First-principles data

## La2AgAu in Pmc21
r2SCAN results
average La Bader charge: 1.36 e
average Ag Bader charge: -1.15 e
average Au Bader charge: -1.58 e

## HfPd9Sb2 (hafnium palladium antimonide) in P4/mmm
r2SCAN results
EFG Vzz (Hf): 2.66 ×10²¹ V/m²
quadrupole asymmetry parameter for hafnium: 0.00
abs(CQ) for Hf: 217 MHz
position of the highest-frequency peak in the hafnium NQR spectrum: 46.5 MHz
EFG Vzz (Sb): 3.35 ×10²¹ V/m²
quadrupole asymmetry parameter for antimony: 0.00

## intermetallic ScZr3Nb in P-1
r2SCAN results
average volume per atom: 22.4 Å³ per atom

## MnGa2Se4 (manganese gallium selenide) in I-4
r2SCAN results
mean Mn Bader volume: 15.5 Å^3
mean Ga Bader volume: 14.6 Å^3
mean Se Bader volume: 32.9 Å^3

## Rb3As5O9 in P31m
r2SCAN results
mh (∥ ab): 3.9 mₑ
c-axis hole effective mass: 25 mₑ

## LaFe2SiP in I4mm
r2SCAN results
N_5d(EF) of La in states/(eV·La atom): 0.31
N_4f(EF) of La in states/(eV·La atom): 0.062
N_3d(EF) of Fe in states/(eV·Fe atom): 0.56
N_3p(EF) of Si in states/(eV·Si atom): 0.11
N_3p(EF) of P in states/(eV·P atom): 0.080

## Na3BiPu2Te6 in C2/m
HSE06 results
calculated minimum direct band gap: 1.95 eV

## Sc(SeO3)Br in Pnma
r2SCAN shifted to the HSE06 gap results
energy at which direct absorption first reaches 1 per micrometre: 4.84 eV
calculated offset of the absorption onset above the band gap: 0.02 eV
energy at which direct absorption first reaches 10 per micrometre: 5.03 eV
α_direct at λ = 589 nm: 0.00 per μm
photovoltaic efficiency limit of a 0.5 μm film from direct optical transitions: 0.0 %

## ZrCo3 in R-3m
r2SCAN results
slope of ln(magnetic moment) vs. ln(volume): 1.32
bulk modulus under hydrostatic loading: 166 GPa

## K2CdI2F2 in I4/mmm
r2SCAN shifted to the HSE06 gap + spin-orbit coupling results
energy at which direct absorption first reaches 1 per micrometre: 3.77 eV
calculated offset of the absorption onset above the band gap: 0.34 eV
energy at which direct absorption first reaches 10 per micrometre: 4.83 eV
α_direct at λ = 589 nm: 0.00 per μm
photovoltaic efficiency limit of a 0.5 μm film from direct optical transitions: 0.7 %

## CrSnO4 (chromium tin oxide) in P21/c
r2SCAN+U shifted to the HSE06 gap results
calculated offset of the absorption onset above the band gap: 0.00 eV
energy at which direct absorption first reaches 10 per micrometre: 1.82 eV
α_direct at λ = 589 nm: 21 per μm
photovoltaic efficiency limit of a 0.5 μm film from direct optical transitions: 28.7 %

## Na3InV2O8 in C2/m
r2SCAN shifted to the HSE06 gap results
static refractive index n(0): 1.87
electronic contribution to the dielectric constant: 3.49
optical constant n at 589 nm: 1.91
static electronic birefringence: 0.053
birefringence Δn at 589 nm: 0.056
νd: 29

## intermetallic MnPd4Pt in P2/m
r2SCAN results
elastic stiffness C46: 24.0 GPa

## Sr2CuCrO3S in P4/nmm
r2SCAN + spin-orbit coupling results
Cr orbital magnetic moment (spin quantization axis along c): -0.023 μ_B
Cr orbital moment for magnetization along [1 −1 0]: -0.027 μ_B

## intermetallic Ca3Ni2In2 in Pbcm
r2SCAN results
EFG Vzz (Ni): -3.01 ×10²¹ V/m²
quadrupole asymmetry parameter for nickel: 0.58
abs(CQ) for Ni: 11.8 MHz
position of the highest-frequency peak in the nickel NQR spectrum: 6.22 MHz

## Na5TbW4O16 (sodium terbium tungsten oxide) in I41/a
r2SCAN shifted to the HSE06 gap results
static refractive index n(0): 1.83
electronic contribution to the dielectric constant: 3.37
optical constant n at 589 nm: 1.87
static electronic birefringence: 0.004
birefringence Δn at 589 nm: 0.004
νd: 39